Relaxed structures from a DFT study of S on P's site at the In core of the 30° Shockley partial in InP (F-43m)

They can include metastable forms and reference structures, such as a clean host or a free molecule. Learned potentials proposed many of the starting structures, and made any amorphous part.

The defect in the dipole's cell (In288P287S), relaxed in r2SCAN:
576
Lattice="22.3452 -20.4671 0.9988 21.172 20.4671 -0.9253 0 0 16.707" pbc="T T T"
P 13.006 9.791 -0.407
In 27.541 7.224 -0.259
P 27.513 9.776 -0.255
In 15.434 10.631 -0.275
In 29.905 10.645 -0.34
P 17.895 6.388 -0.228
P 25.141 6.373 -0.195
In 20.312 7.226 -0.192
P 20.285 9.781 -0.206
In 22.697 10.628 -0.202
P 15.467 13.194 -0.249
P 22.7 13.184 -0.161
In 17.892 14.039 -0.171
In 25.105 14.035 -0.196
In 25.214 3.819 -0.136
P 17.967 16.598 -0.077
P 25.132 16.59 -0.111
In 20.391 17.467 -0.054
In 15.858 0.442 0.034
In 22.938 0.412 0.022
P 13.521 -0.48 0.141
In 27.996 -2.984 0.232
In 13.549 -3.033 0.294
P 30.529 -7.227 0.39
P 32.971 -3.741 0.364
In 11.177 -6.565 0.486
In 32.949 -6.326 0.483
P 11.227 -4.051 0.497
P 8.739 -7.283 0.623
In 6.348 -3.006 0.742
In 35.404 -2.924 0.847
P 6.394 -0.443 0.876
In 4.061 0.469 0.997
P 42.962 -0.441 1.103
In 40.571 0.422 1.169
P 4.405 3.003 1.247
P 35.606 -0.369 1.272
In 6.86 3.833 1.307
P 6.922 6.39 1.42
In 36.012 3.917 1.506
P 9.975 -0.638 1.638
P 35.955 6.447 1.556
In 9.361 7.207 1.617
P 11.892 2.922 1.718
S 33.521 3.176 1.705
In 31.127 7.298 1.705
P 31.131 9.837 1.734
In 11.796 10.672 1.663
In 14.302 3.825 1.844
P 14.244 6.383 1.763
P 28.754 6.392 1.828
P 16.654 9.787 1.823
In 26.309 10.628 1.841
In 28.81 3.839 1.886
P 21.524 6.376 1.903
In 16.668 7.228 1.851
In 23.933 7.224 1.893
P 23.903 9.779 1.884
In 19.074 10.631 1.881
P 19.093 13.19 1.92
P 26.306 13.182 1.878
In 21.507 14.043 1.937
P 31.268 -0.445 1.97
P 19.185 2.975 1.953
P 26.425 2.966 1.956
In 21.596 3.821 1.968
P 21.568 16.601 2.031
In 23.979 17.468 2.003
P 24.174 -0.444 2.108
In 12.245 0.412 2.144
In 19.346 0.426 2.133
In 26.572 0.411 2.068
P 16.947 -0.428 2.184
P 19.525 -17.484 2.3
In 21.937 -16.619 2.251
P 22.005 -14.061 2.336
In 24.424 -13.21 2.341
In 21.995 -6.394 2.339
P 21.928 -3.839 2.262
In 17.103 -2.98 2.299
In 24.341 -2.996 2.269
In 17.207 -13.191 2.396
P 24.446 -10.651 2.371
P 17.199 -10.641 2.426
In 19.611 -9.795 2.375
In 26.868 -9.807 2.416
P 19.583 -7.24 2.357
P 26.858 -7.246 2.384
In 14.754 -6.402 2.448
P 14.709 -3.848 2.408
P 29.234 -3.834 2.356
In 31.653 -2.957 2.391
In 33.517 0.621 2.405
In 29.281 -6.396 2.459
In 9.964 -3.101 2.481
P 31.728 -10.683 2.56
In 12.376 -9.814 2.567
P 12.358 -7.268 2.611
P 34.164 -7.217 2.598
In 7.532 -6.435 2.719
In 36.597 -6.395 2.824
P 7.561 -3.885 2.78
In 7.826 0.43 2.807
P 36.656 -3.828 2.914
In 39.109 -3.014 3.017
P 2.975 -0.44 3.104
P 39.371 -0.461 3.238
In 0.587 0.434 3.164
In 36.983 0.358 3.346
P 8.134 2.93 3.378
P 37.074 2.95 3.575
In 10.593 3.725 3.747
P 10.585 6.31 3.727
In 34.783 7.278 3.677
P 32.352 6.514 3.783
In 13.001 7.213 3.833
P 13.006 9.788 3.771
In 29.921 10.662 3.835
In 32.317 4.007 3.909
In 27.547 7.242 3.922
P 27.523 9.794 3.92
In 15.43 10.639 3.9
P 15.455 13.204 3.925
P 30.019 2.948 3.953
P 15.527 2.971 3.97
In 17.953 3.817 4.027
In 25.214 3.823 4.038
P 17.888 6.374 3.951
P 25.149 6.378 3.979
In 20.306 7.221 3.987
P 20.287 9.779 3.97
In 22.699 10.632 3.976
P 22.716 13.191 4.014
In 17.882 14.039 4.01
In 25.124 14.051 3.981
In 30.112 0.363 4.103
P 22.816 2.969 4.063
P 17.945 16.598 4.113
P 25.192 16.612 4.063
In 20.367 17.462 4.127
P 27.725 -0.457 4.196
P 20.582 -0.439 4.207
In 15.659 0.426 4.235
In 22.975 0.417 4.188
P 23.128 -17.475 4.337
In 25.551 -16.612 4.342
In 20.72 -2.99 4.346
In 18.313 -16.628 4.393
P 25.628 -14.055 4.434
In 20.798 -13.209 4.429
P 23.207 -7.245 4.435
In 18.38 -6.394 4.449
P 18.318 -3.841 4.38
P 25.562 -3.849 4.377
In 27.98 -3.002 4.421
P 13.221 -0.436 4.369
P 18.385 -14.067 4.473
In 28.055 -13.209 4.5
P 20.811 -10.65 4.462
P 28.091 -10.646 4.516
In 16.005 -9.796 4.528
In 23.228 -9.802 4.456
P 15.976 -7.247 4.519
In 25.627 -6.406 4.461
P 32.99 -3.73 4.54
In 13.477 -2.984 4.475
P 13.602 -10.652 4.622
In 30.52 -9.797 4.628
P 30.533 -7.222 4.567
In 11.114 -6.356 4.672
In 32.953 -6.319 4.658
P 11.059 -3.768 4.691
P 8.733 -7.256 4.799
In 6.435 -2.999 4.91
In 35.454 -2.98 5.022
P 6.738 -0.441 5.001
In 4.295 0.427 5.139
In 33.596 0.672 5.2
P 42.881 -0.444 5.293
In 40.494 0.425 5.374
P 4.443 2.982 5.412
P 35.835 -0.471 5.481
In 6.883 3.816 5.463
P 6.933 6.379 5.583
In 35.971 3.918 5.691
P 35.984 6.457 5.748
In 9.365 7.206 5.785
In 11.795 10.672 5.838
P 11.842 2.886 5.925
P 33.582 3.12 5.891
P 14.23 6.36 5.944
In 31.136 7.299 5.906
P 31.131 9.837 5.91
In 14.273 3.795 6.034
In 28.808 3.832 6.038
P 28.758 6.389 5.999
In 16.657 7.217 6.026
P 16.649 9.779 5.995
In 26.308 10.622 6.019
P 19.192 2.975 6.127
P 26.419 2.967 6.129
In 21.602 3.82 6.144
P 21.527 6.374 6.079
In 23.935 7.221 6.069
P 23.903 9.775 6.061
In 19.071 10.625 6.056
P 19.095 13.184 6.091
P 26.299 13.174 6.061
In 21.51 14.042 6.108
P 31.465 -0.387 6.176
P 21.575 16.601 6.194
In 23.985 17.477 6.16
P 16.968 -0.437 6.281
P 24.148 -0.448 6.301
In 19.362 0.425 6.268
In 26.535 0.412 6.274
In 21.918 -16.616 6.427
P 21.925 -3.84 6.449
P 19.502 -17.482 6.472
P 21.998 -14.058 6.512
In 24.415 -13.2 6.519
P 24.446 -10.642 6.547
P 19.583 -7.235 6.543
In 21.995 -6.394 6.521
P 14.71 -3.857 6.535
P 29.261 -3.814 6.53
In 17.102 -2.988 6.455
In 24.337 -2.998 6.452
In 17.219 -13.18 6.578
P 17.206 -10.63 6.612
In 19.616 -9.789 6.557
In 26.87 -9.798 6.596
P 26.867 -7.236 6.561
In 14.759 -6.409 6.606
In 29.291 -6.381 6.636
In 31.686 -2.92 6.571
In 12.1 0.401 6.564
P 31.728 -10.685 6.734
In 12.376 -9.82 6.706
P 12.361 -7.275 6.699
P 34.161 -7.218 6.775
In 7.527 -6.451 6.909
In 9.927 -3.098 6.919
In 36.595 -6.405 7.016
P 7.529 -3.905 7.001
P 36.647 -3.845 7.127
In 39.088 -3 7.208
P 3.005 -0.428 7.192
In 7.682 0.448 7.233
In 0.61 0.435 7.279
P 39.309 -0.445 7.462
In 36.923 0.449 7.607
P 8.089 2.966 7.58
P 9.932 -0.629 7.746
P 37.103 3.006 7.764
In 34.763 7.292 7.85
In 10.561 3.744 7.941
P 10.574 6.324 7.906
P 13.005 9.79 7.947
In 32.354 3.918 7.986
P 32.355 6.465 7.965
In 12.996 7.216 8.01
In 29.909 10.639 8.015
P 15.557 2.975 8.143
P 29.998 2.999 8.131
P 17.895 6.388 8.126
In 27.548 7.218 8.101
P 20.285 9.781 8.147
P 27.515 9.772 8.098
In 15.434 10.629 8.078
P 15.467 13.192 8.103
In 30.175 0.451 8.213
P 22.815 2.966 8.244
In 17.969 3.836 8.199
In 25.218 3.817 8.22
P 25.145 6.372 8.158
In 20.313 7.226 8.163
In 22.697 10.627 8.153
P 22.7 13.183 8.193
In 17.891 14.039 8.182
In 25.105 14.035 8.158
P 25.131 16.589 8.243
P 27.786 -0.437 8.342
P 17.967 16.598 8.277
In 20.39 17.467 8.299
P 20.535 -0.433 8.392
In 15.859 0.442 8.388
In 22.938 0.412 8.376
P 23.132 -17.475 8.499
In 25.558 -16.615 8.498
In 20.702 -2.985 8.523
P 13.522 -0.48 8.494
In 18.335 -16.616 8.585
P 25.631 -14.058 8.598
In 20.805 -13.203 8.611
P 20.82 -10.646 8.64
In 23.235 -9.797 8.636
P 23.217 -7.241 8.612
In 18.365 -6.387 8.628
In 25.635 -6.397 8.637
P 18.295 -3.832 8.559
P 25.577 -3.839 8.551
In 13.549 -3.034 8.648
In 27.996 -2.984 8.589
P 18.396 -14.057 8.655
In 28.061 -13.223 8.666
P 28.091 -10.657 8.69
In 15.989 -9.789 8.706
P 15.957 -7.235 8.7
P 30.529 -7.229 8.744
P 32.977 -3.743 8.722
P 13.577 -10.623 8.802
In 30.518 -9.804 8.804
In 11.178 -6.565 8.84
In 32.949 -6.326 8.836
P 11.227 -4.051 8.85
P 8.74 -7.288 8.975
In 6.348 -3.006 9.096
In 35.417 -2.932 9.203
P 6.394 -0.444 9.23
In 4.061 0.468 9.35
P 42.962 -0.441 9.455
In 40.57 0.422 9.522
P 35.618 -0.396 9.632
P 4.403 3.003 9.599
In 6.858 3.832 9.66
P 6.921 6.39 9.774
In 35.931 3.892 9.873
P 35.974 6.44 9.913
P 9.975 -0.638 9.992
In 9.36 7.206 9.97
In 11.795 10.671 10.017
P 11.892 2.922 10.072
P 33.528 3.128 10.058
P 14.244 6.383 10.116
In 31.144 7.289 10.065
P 31.133 9.832 10.089
In 14.302 3.825 10.198
In 28.824 3.826 10.248
P 28.764 6.384 10.183
In 16.668 7.228 10.204
In 23.937 7.222 10.248
P 16.653 9.787 10.177
P 23.906 9.777 10.238
In 19.073 10.631 10.234
In 26.312 10.625 10.194
P 26.307 13.18 10.231
P 31.266 -0.457 10.328
P 19.188 2.976 10.308
P 26.43 2.967 10.312
In 21.6 3.821 10.323
P 21.527 6.375 10.257
P 19.092 13.19 10.274
In 21.506 14.043 10.291
In 26.573 0.412 10.423
P 21.567 16.601 10.385
In 23.978 17.468 10.357
P 16.948 -0.427 10.538
P 24.175 -0.444 10.461
In 12.245 0.412 10.498
In 19.347 0.427 10.487
In 21.939 -16.619 10.604
P 21.929 -3.838 10.615
In 24.341 -2.995 10.622
P 19.531 -17.485 10.652
P 22.007 -14.062 10.689
In 24.424 -13.211 10.695
P 24.446 -10.652 10.725
In 19.614 -9.791 10.729
P 19.585 -7.237 10.711
P 26.856 -7.249 10.737
In 21.997 -6.392 10.692
P 29.232 -3.84 10.709
In 17.103 -2.979 10.652
In 31.651 -2.958 10.745
In 33.508 0.657 10.681
In 17.206 -13.187 10.752
P 17.205 -10.636 10.78
In 26.867 -9.808 10.77
In 14.754 -6.401 10.802
In 29.278 -6.399 10.813
P 14.71 -3.847 10.762
In 9.964 -3.102 10.834
P 31.727 -10.685 10.914
In 12.376 -9.813 10.922
P 12.358 -7.266 10.964
P 34.164 -7.219 10.952
In 7.534 -6.438 11.072
P 7.561 -3.888 11.133
In 36.598 -6.403 11.18
In 7.826 0.429 11.161
P 36.66 -3.842 11.271
In 39.108 -3.013 11.371
P 2.974 -0.44 11.457
In 0.586 0.434 11.517
P 39.371 -0.462 11.591
In 36.983 0.369 11.699
P 8.133 2.93 11.732
P 37.102 2.956 11.922
In 34.775 7.277 12.013
In 10.592 3.725 12.1
P 10.584 6.31 12.08
P 13.006 9.788 12.125
In 32.378 3.981 12.174
P 32.35 6.509 12.155
In 13 7.213 12.187
In 29.925 10.658 12.188
P 15.527 2.971 12.324
P 30.039 2.962 12.322
P 17.888 6.375 12.304
P 25.154 6.377 12.334
In 20.306 7.221 12.339
In 27.555 7.236 12.272
P 20.287 9.779 12.323
P 27.526 9.79 12.275
In 15.43 10.637 12.256
In 22.7 10.632 12.328
P 15.455 13.202 12.283
In 25.125 14.05 12.333
P 22.822 2.969 12.419
In 17.953 3.817 12.38
In 25.223 3.822 12.395
P 22.716 13.191 12.367
In 17.881 14.039 12.364
P 25.192 16.611 12.416
P 27.729 -0.456 12.548
In 22.977 0.418 12.541
In 30.116 0.38 12.452
P 17.945 16.598 12.467
In 20.366 17.462 12.481
P 20.584 -0.437 12.561
In 15.659 0.426 12.589
P 23.128 -17.475 12.692
In 18.322 -16.626 12.748
In 25.551 -16.613 12.696
P 18.319 -3.84 12.733
P 25.562 -3.848 12.73
In 20.721 -2.989 12.699
P 13.221 -0.435 12.722
P 18.392 -14.065 12.825
P 25.628 -14.056 12.788
In 20.802 -13.207 12.782
P 20.814 -10.648 12.815
In 23.23 -9.801 12.81
P 23.208 -7.244 12.788
In 18.381 -6.392 12.802
In 25.628 -6.405 12.814
In 13.477 -2.984 12.829
In 27.98 -3 12.771
In 28.055 -13.21 12.854
P 28.091 -10.647 12.87
In 16.005 -9.795 12.879
P 15.977 -7.246 12.872
P 30.532 -7.223 12.92
P 32.99 -3.732 12.892
P 13.604 -10.652 12.975
In 30.519 -9.798 12.982
In 11.114 -6.356 13.026
In 32.952 -6.318 13.01
P 11.059 -3.767 13.044
P 8.734 -7.259 13.153
In 6.435 -3 13.263
In 35.458 -2.982 13.372
P 6.738 -0.441 13.354
In 4.295 0.427 13.492
In 33.591 0.632 13.48
P 42.882 -0.445 13.647
In 40.494 0.425 13.724
P 35.84 -0.479 13.83
P 4.443 2.982 13.767
In 6.883 3.817 13.817
P 6.933 6.379 13.937
In 35.962 3.909 14.014
P 35.984 6.45 14.087
In 9.365 7.206 14.139
P 33.585 3.085 14.232
In 11.795 10.673 14.192
P 11.841 2.886 14.278
P 14.23 6.36 14.298
In 31.137 7.3 14.252
P 31.131 9.838 14.271
In 14.273 3.795 14.387
In 28.82 3.831 14.387
P 21.527 6.375 14.432
P 28.76 6.389 14.358
In 16.657 7.217 14.379
In 23.935 7.221 14.419
P 16.649 9.779 14.35
P 23.903 9.776 14.413
In 19.071 10.625 14.409
In 26.308 10.622 14.369
P 19.096 13.184 14.445
P 26.3 13.174 14.414
P 31.466 -0.391 14.525
P 19.192 2.975 14.48
P 26.429 2.968 14.491
In 21.602 3.82 14.496
In 21.51 14.042 14.461
P 21.576 16.601 14.548
In 23.986 17.477 14.513
P 16.968 -0.436 14.635
In 19.362 0.425 14.621
In 26.538 0.413 14.622
P 24.15 -0.446 14.655
P 19.509 -17.483 14.83
In 21.922 -16.616 14.785
P 21.926 -3.839 14.802
In 17.102 -2.987 14.808
In 24.338 -2.997 14.804
P 21.999 -14.058 14.866
In 17.218 -13.182 14.923
In 24.416 -13.2 14.873
P 24.446 -10.643 14.901
In 19.616 -9.789 14.909
In 26.869 -9.799 14.949
P 19.583 -7.236 14.896
P 26.865 -7.238 14.914
In 21.996 -6.394 14.874
P 14.71 -3.856 14.888
P 29.257 -3.818 14.881
In 31.678 -2.919 14.917
In 12.1 0.401 14.918
P 17.206 -10.632 14.964
In 14.76 -6.409 14.958
In 29.29 -6.383 14.988
P 31.728 -10.685 15.088
In 12.376 -9.818 15.053
P 12.361 -7.273 15.053
P 34.161 -7.217 15.129
In 7.527 -6.45 15.261
In 9.927 -3.098 15.272
In 36.594 -6.403 15.372
P 7.529 -3.905 15.354
P 36.644 -3.841 15.485
P 3.005 -0.428 15.545
In 39.087 -3.001 15.561
In 0.611 0.435 15.633
In 7.682 0.448 15.587
P 39.313 -0.445 15.817
In 36.925 0.44 15.942
P 8.089 2.966 15.934
P 9.931 -0.628 16.1
P 37.094 2.999 16.098
In 32.335 3.942 16.248
In 34.772 7.299 16.177
In 10.562 3.745 16.295
P 10.575 6.325 16.26
P 32.363 6.472 16.329
In 12.996 7.217 16.363
In 30.177 0.439 16.549
P 15.557 2.975 16.496
P 30.014 2.993 16.501
P 22.812 2.965 16.597
In 17.968 3.836 16.551
P 20.535 -0.434 16.746
P 27.786 -0.436 16.696
P 23.135 -17.476 16.856
In 18.338 -16.615 16.936
In 25.56 -16.615 16.854
P 18.295 -3.833 16.912
P 25.577 -3.839 16.905
In 20.702 -2.985 16.877
P 18.392 -14.058 17.005
P 25.631 -14.058 16.953
In 20.804 -13.204 16.963
In 28.062 -13.222 17.021
P 28.092 -10.656 17.044
P 20.819 -10.647 16.993
In 23.234 -9.798 16.989
P 23.216 -7.241 16.965
In 18.365 -6.388 16.981
In 25.635 -6.396 16.99
In 15.99 -9.789 17.055
P 15.957 -7.236 17.053
P 13.577 -10.621 17.153
In 30.518 -9.803 17.157
